Computed values

- H-containing amorphous SiOCN (11 at.% H, simulated as Si40O40N18C10H14), reaction Si-N + HBr → Si-Br + H-N of one molecule with one Si-N bond, a 1.75-Å bond chosen so that both the transition state and the product are low in energy, with 2 O and 2 N on the attacked Si and 3 Si on the leaving N at 125° and 126° to the bond: rev-vdW-DF2 on r2SCAN+rVV10 geometries (remark: the same calculation in r2SCAN+rVV10 missed its lab check on reaction energies; the glass is a bond-switching model) ΔE_rxn (vs. free molecule + empty glass, negative = favourable) -0.79 eV
- the reaction N2O* → N2* + O* on Ir(111) precovered with 1.9 hfac per nm², 1.61 nm² cell, hfac: hexafluoroacetylacetonate: RPBE//rev-vdW-DF2 (remark: not checked against measurements) reaction energy for separately adsorbed reactants and products -2.45 eV
- reaction Rh(acac)(cod)* + H* → Rh(cod)* + Hacac* on Rh(100), Hacac: acetylacetone (enol), acac: acetylacetonate, cod: 1,5-cyclooctadiene: rev-vdW-DF2 (remark: this method puts whole depositions too far uphill) reaction energy for separately adsorbed reactants and products -0.32 eV
- the reaction CH2CH* → CH2* + CH* on Mo/Si-terminated tetragonal MoSi2(110): rev-vdW-DF2 (remark: not checked against measurements) reaction energy for separately adsorbed reactants and products -0.68 eV
- reaction Hf(CH3)Cp2* → HfCp2* + CH3* on Hf/N-terminated HfN(100): RPBE//rev-vdW-DF2 (remark: this method puts whole depositions too far uphill) reaction energy for separately adsorbed reactants and products -0.53 eV
- alpha-cristobalite SiO2 (101) surface, single silanol coverage 4.9 /nm², reaction O-SiH2(NEt2)* + O3 → O-SiH2(NEtCHMe-OOOH)* (oxidant's insertion; following O-H* + SiH2(NEt2)2 → O-SiH2(NEt2)* + HNEt2; the grafted Si is bonded to one O of the surface), 1.63 nm² simulation cell: RPBE//r2SCAN+rVV10 (remark: not checked against measurements) ΔE_rxn from the separated reactants to the product, at the most favourable site found -1.58 eV
- the reaction Al(CH3)2Cl* + NiCl2* → Al(CH3)2Cl2* + NiCl* on Al-terminated NiAl(100): RPBE//rev-vdW-DF2 (remark: this method puts whole depositions too far uphill) reaction energy for separately adsorbed reactants and products 0.11 eV
- Si0.5Ge0.5(100)-(2×1), with one H on each dimer atom, etch step (*Ge)2GeH2 → the surface without it + GeH2(g) (GeH2 leaving; once the site has reacted with 1 H2), 1.22 nm² cell: HSE06-D3(BJ)//r2SCAN+rVV10 with a ωB97M-V cluster correction (remark: r2SCAN+rVV10 missed its lab check on desorption; one random arrangement of the alloy) ΔE_rxn (to separated products) 4.15 eV
- amorphous H12Si108 (a-Si:H, 10 at.% H), reaction Si-H + NH3 → Si-NH2 + H2 of one molecule with one Si-H bond, arithmetic mean across 3 typical bonds: r2SCAN+rVV10 (remark: this method missed its lab check on reaction energies; a learned potential made the glass; some cells of the glass have a lower form) reaction energy (relative to the gas-phase molecule and pristine glass, by-product in the gas phase, negative if exothermic) -0.12 eV
- the reaction CH3OH* + I* → CH3O* + HI* on Mo(321) precovered with 5.4 I per nm², 1.11 nm² cell: r2SCAN+rVV10//rev-vdW-DF2 (remark: not checked against measurements) reaction energy for separately adsorbed reactants and products 0.39 eV
- surface reaction AlBrCl* → AlBr* + Cl* on aluminum-terminated D023-ZrAl3(110): r2SCAN+rVV10//rev-vdW-DF2 (remark: this method puts whole depositions too far uphill) reaction energy for separately adsorbed reactants and products 0.04 eV
- Pd(111) with its terrace covered by 1.0 F per nm², etch step *Pd + *F → PdF(g) (the Pd is an adatom, and takes F from the terrace), in-plane supercell area: 1.05 nm2: RPBE//r2SCAN+rVV10 (remark: not checked against measurements; its electronic state is in doubt) ΔE_rxn (to adsorbed products) -0.28 eV
- bond cleavage in adsorbed Al(CH2CHCH2)(N(CH3)2) yielding the adsorbates Al(CH2CHCH2) and N(CH3)2 on aluminum-terminated Ni2Al3(10-11): r2SCAN+rVV10//rev-vdW-DF2 (remark: this method puts whole depositions too far uphill) reaction energy for separately adsorbed reactants and products 0.34 eV
- bare Ge(100) with asymmetric dimers in a p(2×2) arrangement, reaction Si2Cl6 → SiCl3* + SiCl3* (dissociative adsorption; SiCl3 = trichlorosilyl), 1.28 nm² simulation cell: r2SCAN+rVV10 (remark: not checked against measurements) ΔE_rxn from the separated reactants to the product -2.43 eV
- decomposition Al(C2H5)3Cl* → Al(C2H5)2Cl* + C2H5* on CuAl(001) in its η2 phase (Al/Cu-terminated, axes b < c < a): optB88-vdW//rev-vdW-DF2 (remark: this method puts whole depositions too far uphill) reaction energy for separately adsorbed reactants and products -0.69 eV
- unterminated a-Al2O3 slab, etch step *OH + *OH → *O + H2O(g) (H2O forming from OH and a neighbouring OH; once the site has reacted with 2 HF), at a site with one O that starts bonded to H at 0.97, Al at 1.86 and Al at 1.87 Å, whose 0.97 Å bond breaks, 1.11 nm² cell: r2SCAN+rVV10 (remark: not checked against measurements; one patch of a glass that a learned potential made; the initial surface may have a lower form) ΔE_rxn (to separated products) 1.77 eV, ΔE_rxn to the adsorbed (pre-desorption) products 1.27 eV